First-principles data

Within DFT-r2SCAN, MgTiNi14 (P4/mmm) is found to have a titanium site moment of -0.22 μB. BaBiCuTe3 (P21/m) was studied in DFT-r2SCAN, where its r2SCAN band gap before spin-orbit correction equals 0.74 eV.